Simulation summary

- clean wz-ZnO(10-10) surface, ordered monolayer of the phosphonic acid C11H23O3P (R-PO(OH)2 → RPO3H* + H*, R = undec-10-enyl, H* on a surface anion), grafting density 3.98 molecules/nm², 2 per simulation cell: optB88-vdW on rev-vdW-DF2 geometries (remark: this kind of calculation missed its lab check; such changes were mostly too negative; a proton has passed between the heads, so the equation gives their average form) work function change upon coating (vacuum level shift, no band bending) 0.09 eV
- HF adsorbed on Al-terminated Ni2Al3(10-11): optB88-vdW//rev-vdW-DF2 (remark: the same calculation in rev-vdW-DF2 missed its lab check on binding energies) harmonic-oscillator adsorption free energy at 10 Pa, 200 °C 0.60 eV, harmonic-oscillator adsorption free energy at 10 Pa, 300 °C 0.80 eV, harmonic-oscillator adsorption free energy at 10 Pa, 400 °C 1.00 eV
- SrTiO3/BaZrO3 superlattice (perovskite structure, (111) orientation), superlattice of 2 and 2 alternating cation planes, stress-free, P1, pseudocubic a ≤ b ≤ c, clamped single domain at 0 K: r2SCAN+rVV10 with PBEsol's Born charges and ε∞ (remark: this method missed its lab check; functionals disagree on how polar it is; the cell is polar, so this may be a frozen ferroelectric's response; omits the quantum motion that keeps real SrTiO3 non-polar) lowest eigenvalue of ε(0) 116, intermediate principal static dielectric constant 433, largest principal static dielectric constant 464
- SiO2(101) (α-cristobalite, 4.9 single silanols/nm²), band of the C-C stretch of CH3 bonded to C (mixed with the rock of CH3 bonded to C; skeletal bend at C bonded to three C and O; the higher in wavenumber of 2 such; 2 modes per cell) at the reacting site after the step O-HfCl3* + tBuOH → O-HfCl2(OtBu)* + HCl (earlier: HfCl4 binds at O-H and loses Cl as HCl), slab model with a cell area of 1.6 nm²: rev-vdW-DF2 (remark: the product may have lower forms) mean length of the bonds involved in the stretch 1.527 angstrom
- gas-phase oxidative addition Rh(EtCp) + H2S → RhH(EtCp)(SH): ωB97M-V//ωB97X-D3(BJ) (remark: this method missed its lab check on activation energies) relative enthalpy of the triplet transition state for step 2 of 2 at 298 K (separated reactants = 0) -77.4 kJ/mol
- Al(C2H5)Cl(ads) → AlCl(ads) + C2H5(ads) on mixed-terminated (Al/Ru) RuAl(110): optB88-vdW//rev-vdW-DF2 (remark: this method puts whole depositions too far uphill) Δ_rE for separately adsorbed species -0.07 eV
- parallel bilayer GaS sliding from the AbbA BccB to the AbbA CaaC configuration, P = 4 GPa along the layer normal, ABC notation starting at the bottom, uppercase for anion sites: r2SCAN+rVV10 (remark: not checked against measurements) line energy of a shear domain wall in the Frenkel-Kontorova model 1.274 eV/nm, tensile domain wall energy (Frenkel-Kontorova model) 2.059 eV/nm, tensile domain-wall width w from the Frenkel-Kontorova (FK) model 4.14 nm
- diamond-cubic Ge, substitutional Hg, at the measured lattice, charge 0, spin 1, about C3v symmetry, nucleus: Ge with 4 Ge at 2.44 to 2.45 Å, 6.24 Å from the atom with the most spin, mean of 3 alike: r2SCAN on HSE06 geometries (remark: the ground state is unsure; probably depends on the cell's size; sensitive to the k-mesh) atomic spin population (Voronoi partitioning) 0.021 electrons
- bixbyite In2O3, complex of substitutional Ga on the In site and substitutional Mo on the In site, energetically preferred configuration in each charge state: r²SCAN (remark: its two charges lie on unlike sites or axes; not checked against measurements) (+3/+2) level relative to the valence band maximum 1.09 eV, pressure coefficient of the (+3/+2) charge transition level with respect to the valence band edge -27 meV/GPa, rate of change with pressure of E_C − E_T for the (+3/+2) level 60 meV/GPa
- bare (110) surface of rutile TiO2, etch step *TiF + HF(g) → *TiF-F + H (on 1 O) (HF splitting its H-F bond; once the site has reacted with 1 HF), in-plane supercell area: 1.15 nm2: r2SCAN+rVV10 (remark: not checked against measurements; sensitive to the slab's thickness) reactant adsorption energy before reaction (negative means binding) -0.95 eV, energy of the product relative to the separated reactants -0.41 eV
- reaction Hf(CH3NCH2)(N(CH3)2)2(Cp)* → Hf(N(CH3)2)2(Cp)* + CH3NCH2* on Hf/N-terminated HfN(100): optB88-vdW//rev-vdW-DF2 (remark: the same calculation in rev-vdW-DF2 missed its lab check; only an estimate, as no saddle converged) forward activation barrier from the adsorbed reactant 0.89 eV
- Al2SiO5-covered GaN(0001), N atom (bonded to 1 Si at 1.89 Å and 3 Ga at 1.95 to 1.98 Å; bonded to the added Si; 1.6 Å into the GaN from the interface at the Ga face (0001) of GaN) at a Ga dangling bond (backed by three N) with Si in place of the Ga (charge 0; 0.7 Å into the GaN from the interface at the Ga face (0001) of GaN) in a stack: PBEsol ΔSCF on HSE06 geometries (remark: atoms' shifts narrowly missed their lab check; one small model of the interface) N 1s chemical shift relative to the same atom in the absence of the defect 0.21 eV, N 1s core-level shift in the initial-state approximation, with respect to the same atom in the absence of the defect 0.32 eV, final-state (screening) contribution to the N 1s binding energy shift relative to the same atom in the defect-free structure -0.11 eV
- TiSi2(111) surface reaction TiBr4* → TiBr3* + Br* (C54 structure, Si-terminated slab, 5.9 at./nm² of preadsorbed I), periodic surface cell of 1.36 square nanometres: rev-vdW-DF2 (remark: this method missed its lab check on clean surfaces' barriers; the layer has a lower arrangement that the search missed; the layer rearranges into a higher form than its reference, and a lower one may exist; only an estimate, as no saddle converged; it binds differently on the clean surface) change in apparent activation energy relative to the clean surface, both measured from the gas phase 0.58 eV
- polar orthorhombic (Pca21) Hf0.5Zr0.5O2 with Mg on 6.25% of the cation sites and compensating vacancies on 3.12% of the O sites, (001) film at -2% biaxial strain, one quasi-random Hf15Zr15Mg2O62 cell, lowest unconstrained path found for polarization reversal in 32 formula units: GGA-PBEsol (remark: not checked against measurements) ferroelectric switching barrier 24.4 meV per formula unit
- TiN (space group Fm-3m), cleavage through a sheet of F on N sites in the (100) plane, 2.79 F per nm² or 1 per 4 primitive cells of the plane, neutral cell, cut between atomic planes 2.12 Å apart, with Ti and N outermost on both sides: r²SCAN tensile stress across the cleavage plane when rigidly opened by 0.25 Å 27.0 GPa, tensile stress across the cleavage plane when rigidly opened by 0.38 Å 29.2 GPa, tensile stress across the cleavage plane when rigidly opened by 0.45 Å 28.8 GPa, tensile stress across the cleavage plane when rigidly opened by 0.65 Å 24.8 GPa, tensile stress across the cleavage plane when rigidly opened by 0.9 Å 17.9 GPa, tensile stress across the cleavage plane when rigidly opened by 1.4 Å 7.41 GPa
- gaseous ZrCpMe2, name: (cyclopentadienyl)dimethylzirconium: binary-encounter-Bethe (BEB) theory on G0W0 levels//ωB97X-D3(BJ) (remark: not checked against measurements) Maxwellian electron-impact ionization rate coefficient at T_e = 2 eV 1.8e-15 m³/s, Maxwellian electron-impact ionization rate coefficient at T_e = 3 eV 9.6e-15 m³/s, Maxwellian electron-impact ionization rate coefficient at T_e = 5 eV 4.7e-14 m³/s, Maxwellian electron-impact ionization rate coefficient at T_e = 10 eV 2e-13 m³/s
- diamond cubic Si (space group Fd-3m), complex of substitutional Ge and a native Si interstitial, M_tot = 1 μ_B at q = +1, M_tot = 0 μ_B at q = 0, metastable state at q = 0: HSE06 + one-dimensional multiphonon theory (remark: one charge is never the lowest (negative U); it has rearranged away from the named sites; the carrier changes its orbital on the way; one vibration describes it poorly; from an extrapolated curve; such values missed their lab check badly, and real capture can be far faster) direct multiphonon-emission cross section for valence-band hole capture at 300 K, q = 0 9e-15 cm², direct multiphonon-emission cross section for valence-band hole capture at 150 K, q = 0 1.2e-14 cm², direct multiphonon-emission cross section for valence-band hole capture at 450 K, q = 0 6.9e-15 cm², hole capture coefficient C_p at 300 K by direct multiphonon capture, initial charge state 0 1.4e-07 cm³/s, apparent activation energy E_σ for hole capture at charge 0, from the cross-section near 300 K -0.01 eV
- cubic HfC (space group Fm-3m), Pt dissolved, element-rich limits at μ_i = μ_i(pure element) or where a vacancy formation energy reaches zero, other compounds neglected: RPBE on r2SCAN geometries (remark: the same calculation in r2SCAN missed its lab check) equilibrium activation energy for diffusion by the C vacancy mechanism, relative to its most stable site (Hf-rich limit) 3.47 eV, equilibrium activation energy for diffusion by the C vacancy mechanism, relative to its most stable site (C-rich limit) 5.35 eV
- fluorinated rutile SnO2(110), with 4.7 terminal F and 4.7 bridging F per nm², recoil ejection of F from the surface, kick along the outward normal to the F atom, which has 1 F-Sn bond to the surface and is outermost, 1.29 nm² cell at 0 K: RPBE on r2SCAN geometries (remark: not checked against measurements; not converged with the k-mesh) energy to remove a neutral F atom to infinity without relaxation 3.83 eV
- N2 adsorbed on Ir(111) precovered with 9.7 O per nm², 1.03 nm² cell: r2SCAN+rVV10//rev-vdW-DF2 (remark: the same calculation in rev-vdW-DF2 missed its lab check on clean surfaces; the search may have missed a lower arrangement of the layer) adsorption energy (negative values indicate binding) -0.17 eV
- a-GaZnO (Ga:Zn = 2:1), Ga atom (with a share of the trapped electrons; neighbours O at 1.90, 1.90, 2.23 and 2.30 Å; nearest metal Ga at 2.62 Å; 1.48 Å from the defect) at an O vacancy (charge 0; the missing O was bonded to 2 Ga and 1 Zn; nearest metals Ga at 1.5 Å, Ga at 1.5 Å, Zn at 2.3 Å, Ga at 2.9 Å and Ga at 3.3 Å): r²SCAN (remark: a learned potential made the glass) sphere-projected s population difference for the same atom (defective minus defect-free) 0.11
- clean silver (111) surface, ordered monolayer of the carboxylic acid C8H8O2 (R-COOH → RCOO* + ½ H2, R = benzyl), grafting density 4.63 molecules/nm², 2 per simulation cell: rev-vdW-DF2 average number of bonds between adsorbate and surface, N_b 3 per molecule, mean bonding distance between oxygen in the molecule and silver in the surface 2.35 angstrom
- monoclinic WO3 (space group P21/c), Fe at an interstitial site: HSE (remark: a lower state may be missing; a less sure level; less sure for a partly filled d or f shell; an unsure finite-size correction; a charge may not be stable; the host's gap is unsure; this method missed its lab check) (+6/+4) level relative to the valence band maximum 0.43 eV, (+6/+4) level's depth below the conduction band minimum 2.74 eV
- a-InZnO (In:Zn = 2:1), In atom (neighbours O at 2.17, 2.18, 2.20, 2.24 and 2.27 Å; H at 1.84 Å; nearest metal In at 3.22 Å; 1.84 Å from the defect) at interstitial H (charge -1; as H on metal; nearest metals In at 1.8 Å, In at 2.0 Å, Zn at 2.9 Å, Zn at 3.1 Å and In at 3.4 Å): LAK on r2SCAN geometries (remark: such values missed their lab check, which had only other elements; a learned potential made the glass; usually not the lowest form at this charge) C_Q (e²qQ/h) of ¹¹⁵In 151 MHz, electric field gradient asymmetry parameter 0.81
- pseudomorphic Nb on bare cubic TaN(100): RPBE (remark: the same calculation in r2SCAN+rVV10 missed its lab check on wetting; includes a change of the substrate itself; a soft, vacancy-free slab, unlike the real crystal) layer-resolved formation energy per atom, ML 3, relative to unstrained bulk metal 0.08 eV
- HfO2(-111) (monoclinic, clean surface), recoil ejection of Hf from the surface, kick 25° from the outward normal at a random open azimuth to the Hf atom, which has 6 Hf-O bonds to the surface and lies 0.91 Å below the highest atom, 1.31 nm² cell at 0 K, one trajectory after a recoil of 28.91 eV, the departing fragment being the kicked atoms with any ligands that hung on them, less any that have broken away: r2SCAN molecular dynamics (remark: may be off, as the trajectory didn't conserve energy well) retarding force on the leaving fragment at 304.28 fs -2.67 eV/Å, retarding force on the leaving fragment at 346.73 fs 0.02 eV/Å
- gaseous AsF2Cl, name: chlorodifluoroarsine: binary-encounter-Bethe (BEB) theory on G0W0 levels//ωB97X-D3(BJ) (remark: this method missed its lab check) peak electron-impact total ionization cross section (TICS) 8.56 Å²
- Si2H6* → 2 SiH3* on I-precovered, Si-terminated TaSi2(10-12) (6.5 I nm⁻²), periodic surface cell of 1.53 square nanometres: harmonic transition-state theory on rev-vdW-DF2 (remark: this method missed its lab check on clean surfaces' barriers; the surface itself rearranges; the layer rearranges into a higher form than its reference, and a lower one may exist; the search may have missed a lower arrangement of the layer; any barrier to entering the layer is left out; no saddle, and the path may rise further) log10 of the reactive sticking coefficient at 300 °C, neglecting site blocking by the layer -17.1
- gaseous MoCp2(OH), name: bis(cyclopentadienyl)(hydroxo)molybdenum: binary-encounter-Bethe (BEB) theory on G0W0 levels//ωB97X-D3(BJ) (remark: not checked against measurements) total electron-impact ionization cross section Q_ion(50 eV) 32.6 Å², total electron-impact ionization cross section Q_ion(70 eV) 34.0 Å², total electron-impact ionization cross section Q_ion(100 eV) 32.8 Å², total electron-impact ionization cross section Q_ion(200 eV) 25.9 Å², total electron-impact ionization cross section Q_ion(500 eV) 15.1 Å², total electron-impact ionization cross section Q_ion(1000 eV) 9.14 Å²
- H/WSi2(112) (tetragonal, Si termination, I precoverage 6.4 nm⁻²), periodic surface cell of 1.24 square nanometres: rev-vdW-DF2 (remark: the surface itself rearranges) minimum bond length from adsorbed-species hydrogen to surface tungsten 1.75 angstrom
- rutile GeO2 (space group P42/mnm), Sc on Ge's site, net spin 1 μB at charge 0 and 0 μB at charge -1: HSE (remark: from an extrapolated curve; such barriers missed their lab check, and real ones can be far lower) non-radiative electron-capture barrier by Marcus theory, starting from charge state 0 1.36 eV, classical barrier to hole trapping by the defect in charge state -1, from configuration-coordinate curves 0.13 eV, Marcus barrier for hole capture in charge state -1 0.16 eV
- interstitial oxygen near the interface between amorphous HfO2 and the underlying amorphous InGa3Zn2O8, depth 1.0 Å in a-InGa3Zn2O8 from interface 2, q = +2: 1 Hf, 1 In and 2 O neighbours, q = -2: 2 Hf and 1 In neighbours: HSE (remark: one site in one model; this method missed its lab check) a_iso (17O, atom with the most spin, q = +1) -46.3 MHz